DFT results

We ran r2SCAN+rVV10 on Ibam Ba2ZnAs2(110) on P-4m2 InGaAs2(100) [zincblende (110)] and found that its separation work is 0.71 J m-2, its d_min (film–substrate) is 2.75 Å and its dipole potential step across the interface is -2.02 eV. We ran r2SCAN with hybrid band edges on amorphous Ta0.6Mg0.4O1.9 on 4H-SiC (remark: a learned potential made the glass; this method failed a lab check: barrier for electrons) and found that its conduction band offset ΔEc (positive if lower in 4H-SiC) is 0.563 eV.